## orthorhombic Sr2CdZrS5 (strontium cadmium zirconium sulfide) (space group Cmc2_1, #36)
r2SCAN shifted to the HSE06 gap results
theoretical absorption onset relative to the band gap: 0.32 eV
energy at which direct absorption first reaches 10 per micrometre: 3.32 eV
α at 589 nm (direct transitions only): 0.63 per μm
photovoltaic efficiency limit of a 0.5 μm film from direct optical transitions: 16.2 %

## orthorhombic Gd1 Np1 O1 P1 (space group Pmc2_1, #26)
r2SCAN shifted to the HSE06 gap results
theoretical absorption onset relative to the band gap: 0.13 eV
energy at which direct absorption first reaches 10 per micrometre: 0.90 eV
α at 589 nm (direct transitions only): 37 per μm
photovoltaic efficiency limit of a 0.5 μm film from direct optical transitions: 10.5 %

## Bi3SbTe6 (space group R-3m)
r2SCAN+rVV10 shifted to the HSE06 gap results
theoretical absorption onset relative to the band gap: 0.24 eV
energy at which direct absorption first reaches 10 per micrometre: 1.24 eV
α at 589 nm (direct transitions only): 88 per μm
photovoltaic efficiency limit of a 0.5 μm film from direct optical transitions: 20.5 %

## triclinic Cl8 Cs1 H2 W1 (space group P-1, #2)
r2SCAN+U+rVV10 shifted to the HSE06 gap results
theoretical absorption onset relative to the band gap: 0.94 eV
energy at which direct absorption first reaches 10 per micrometre: 2.67 eV
α at 589 nm (direct transitions only): 0.31 per μm
photovoltaic efficiency limit of a 0.5 μm film from direct optical transitions: 10.9 %

## orthorhombic AlCrS3 (aluminum chromium sulfide) (space group Cmc2_1, #36)
r2SCAN+rVV10 shifted to the HSE06 gap results
theoretical absorption onset relative to the band gap: 0.35 eV
energy at which direct absorption first reaches 10 per micrometre: 2.89 eV
α at 589 nm (direct transitions only): 0.00 per μm
photovoltaic efficiency limit of a 0.5 μm film from direct optical transitions: 10.9 %

## trigonal Ba1 Cu2 Ge1 Se4 (space group P3_121, #152)
r2SCAN+rVV10 shifted to the HSE06 gap results
theoretical absorption onset relative to the band gap: 0.04 eV
energy at which direct absorption first reaches 10 per micrometre: 2.38 eV
α at 589 nm (direct transitions only): 4.5 per μm
photovoltaic efficiency limit of a 0.5 μm film from direct optical transitions: 27.3 %

## orthorhombic LiCu2O2 (lithium copper oxide) (space group Pnma, #62)
r2SCAN shifted to the HSE06 gap results
theoretical absorption onset relative to the band gap: 0.23 eV
energy at which direct absorption first reaches 10 per micrometre: 3.07 eV
α at 589 nm (direct transitions only): 0.00 per μm
photovoltaic efficiency limit of a 0.5 μm film from direct optical transitions: 9.0 %

## triclinic SrSn4Te6 (strontium tin telluride) (space group P1, #1)
r2SCAN+rVV10 shifted to the HSE06 gap results
theoretical absorption onset relative to the band gap: 0.37 eV
energy at which direct absorption first reaches 10 per micrometre: 0.84 eV
α at 589 nm (direct transitions only): 36 per μm
photovoltaic efficiency limit of a 0.5 μm film from direct optical transitions: 8.5 %

## monoclinic Ca2CeMoO6 (calcium cerium molybdenum oxide) (space group P2_1/c, #14)
r2SCAN+U shifted to the HSE06 gap results
theoretical absorption onset relative to the band gap: 0.38 eV
energy at which direct absorption first reaches 10 per micrometre: 1.94 eV
α at 589 nm (direct transitions only): 14 per μm
photovoltaic efficiency limit of a 0.5 μm film from direct optical transitions: 21.3 %

## orthorhombic KZnPuSe3 (potassium zinc plutonium selenide) (space group Cmcm, #63)
r2SCAN+rVV10 shifted to the HSE06 gap results
theoretical absorption onset relative to the band gap: 0.58 eV
energy at which direct absorption first reaches 10 per micrometre: 2.74 eV
α at 589 nm (direct transitions only): 0.00 per μm
photovoltaic efficiency limit of a 0.5 μm film from direct optical transitions: 10.1 %

## rhombohedral Zn3GaAlSe6 (zinc gallium aluminum selenide) (space group R3, #146)
r2SCAN shifted to the HSE06 gap results
theoretical absorption onset relative to the band gap: 0.09 eV
energy at which direct absorption first reaches 10 per micrometre: 3.72 eV
α at 589 nm (direct transitions only): 0.00 per μm
photovoltaic efficiency limit of a 0.5 μm film from direct optical transitions: 9.2 %

## orthorhombic As1 Cd1 P1 Sr2 (space group Cmc2_1, #36)
r2SCAN+rVV10 shifted to the HSE06 gap results
theoretical absorption onset relative to the band gap: 0.18 eV
energy at which direct absorption first reaches 10 per micrometre: 2.44 eV
α at 589 nm (direct transitions only): 3.9 per μm
photovoltaic efficiency limit of a 0.5 μm film from direct optical transitions: 26.1 %